Simulation summary

According to PET-OMat-S (machine-learned potential), a zirconium substitutional on titanium (Zr_Ti) in TiRh₇ (Fm-3m) (site fraction 1/4) has a substitution energy E_sub of -0.08 eV.
At the rVV10 level, P substituting for Bi (3-fold site) in Bi2TeO5 (Aem2) (1 in 8) shows a substitution energy E_sub of -0.64 eV.
At the r2SCAN+D3(BJ) level, a molybdenum substitutional on gallium (Mo_Ga) in 2H β-gallium selenide (site fraction 1/16) (remark: doubtful) shows a substitution energy E_sub of 3.14 eV.
According to GGA-PBEsol, an arsenic substitutional on phosphorus (As_P) (8-fold site) in Sr₂HgP₂ (Cmc2₁) (site fraction 1/12) has a substitution energy E_sub of -0.09 eV.